compound, space group, case, functional, result
tetragonal Hg4MgSe2Te3, "I-4m2, tetragonal", -, RPBE, formation enthalpy -0.5 eV/atom
NbWSi4, Amm2, +2.4% biaxial strain in the (010) plane, PBE, volume 15 A^3/atom
Sb4Se3Te3, P-1, -, PET-OMat-S+D3(BJ) (machine-learned potential), volume 29 A^3/atom
c-BN, -, uniaxial strain ε = +2.4% along [110], MACE-MPA-0+D3(BJ) (machine-learned potential), lowest optical phonon frequency at Γ (imaginary shown as negative) 940.0 cm⁻¹